| Compound | Space group | Theory | Energy width ΔE of the transparent range above the lowest plasmon resonance [eV] | Width of the spectral range with hyperbolic behavior [eV] | C* | Perceptual lightness L* | CIELAB a* | b* (yellowness/blueness) |
|---|---|---|---|---|---|---|---|---|
| B2 MgTl | Pm-3m | DFT (r2SCAN) | 0.00 | 0.00 | 37 | 82 | 35 | -11 |
| BaBiF | P4/nmm | r2SCAN+rVV10 | 0.00 | 2.86 | 10 | 82 | 5 | 8 |
| Ba3Ag2 | R-3 | DFT (r2SCAN) | 0.00 | 0.00 | 3 | 77 | 3 | -1 |
| rhombohedral AgPdMg2GeSb | R3m | r2SCAN+rVV10 | 0.00 | 0.00 | 44 | 56 | 42 | -12 |
| monoclinic ordered CuSe0.5S1.5 | P2_1 | r2SCAN+rVV10 | 0.00 | 0.00 | 23 | 51 | -11 | -20 |
| rhombohedral Zr10Al3N16 | R-3m | DFT (r2SCAN) | 0.44 | 0.12 | 5 | 57 | 2 | -4 |
| tetragonal Zr12AlScN16 | P4/mmm | DFT (r2SCAN) | 0.04 | 0.00 | 10 | 42 | 4 | -8 |
| rhombohedral Y13Li3O10N6 | R-3m | DFT (r2SCAN) | 1.49 | 0.66 | 52 | 46 | 45 | 26 |
| cubic Bi2BaKO6 | Fm-3m | DFT (r2SCAN) | 0.36 | 0.00 | 10 | 35 | -7 | -7 |
| tetragonal TiOF | P4/mmm | DFT (r2SCAN) | 2.00 | 0.70 | 31 | 75 | 3 | 31 |
| tetragonal La2Sr3O5 | I4/mmm | DFT (r2SCAN) | 0.68 | 0.41 | 55 | 58 | 20 | 51 |
| rhombohedral GaScBiO4 | R-3m | DFT (r2SCAN) | 0.29 | 1.35 | 22 | 52 | -16 | 15 |